HSE06 predicts that Ba2PtO4 [Pbam, orthorhombic] has a lattice constant a of 6.430 Å, a lattice constant b of 10.35 Å, a lattice constant c of 3.369 Å, a density of 7.906 g/cm³ and a mean distance to the nearest neighbour of 2.206 Å.

PET-MAD-S 1.6 (machine-learned potential) predicts that Ta7Pt [I4/mmm, tetragonal] (-0.5% uniaxial strain along [100]) (remark: without LO-TO splitting) has a highest zone-center phonon frequency of 167 cm⁻¹.